DFT results

ordered BiSbAs1.5P0.5 (space group Cm, No. 8)
functional: r2SCAN
mass density: 6.996 g/cm^3
average nearest-neighbour interatomic distance: 2.701 Å
unit cell dimension a: 8.878 Å
lattice parameter b: 8.187 Å
cell length c: 7.108 Å
conventional-cell β: 122.6 °

Sc3CuZnCd2Si2 (space group Amm2)
functional: r2SCAN
mass density: 5.638 g/cm^3
average nearest-neighbour interatomic distance: 2.632 Å
unit cell dimension a: 4.079 Å
lattice parameter b: 11.77 Å
cell length c: 6.685 Å
average nearest-neighbor distance around Zn (CN = 12): 2.879 Å

YbGdCu4 (space group I-4m2)
functional: PBEsol
mass density: 10.13 g/cm^3
average nearest-neighbour interatomic distance: 2.700 Å
average nearest-neighbor distance around Yb (CN = 16): 3.043 Å
average nearest-neighbor distance around Gd (CN = 16): 3.046 Å

ordered Sn0.25Si0.75Se2 (space group C2, No. 5)
functional: HSE06
mass density: 4.074 g/cm^3
average nearest-neighbour interatomic distance: 2.301 Å
unit cell dimension a: 8.504 Å
lattice parameter b: 9.379 Å
cell length c: 8.532 Å
conventional-cell β: 90.09 °

HfO6Sc3 (space group P2_1/m, No. 11)
functional: r2SCAN
mass density: 6.187 g/cm^3
average nearest-neighbour interatomic distance: 2.106 Å
unit cell dimension a: 8.482 Å
lattice parameter b: 3.120 Å
cell length c: 8.688 Å
conventional-cell β: 107.1 °

Ca3Cl6Hg3O6Pb2Sn (space group Cm, No. 8)
functional: HSE06
mass density: 5.903 g/cm^3
average nearest-neighbour interatomic distance: 2.360 Å
unit cell dimension a: 12.04 Å
lattice parameter b: 11.18 Å
cell length c: 7.704 Å
conventional-cell β: 122.0 °

ordered ZnTe0.2S0.4Se0.4 (space group P1, No. 1)
functional: PBEsol
mass density: 5.103 g/cm^3
average nearest-neighbour interatomic distance: 2.378 Å
unit cell dimension a: 5.608 Å
lattice parameter b: 6.861 Å
cell length c: 6.867 Å
average nearest-neighbor distance around S (CN = 4): 2.337 Å

Ag5Cu3Ti (space group Imm2, No. 44)
functional: r2SCAN
mass density: 9.306 g/cm^3
average nearest-neighbour interatomic distance: 2.678 Å
unit cell dimension a: 4.017 Å
lattice parameter b: 8.301 Å
cell length c: 8.325 Å
average nearest-neighbor distance around Cu (CN = 12): 2.765 Å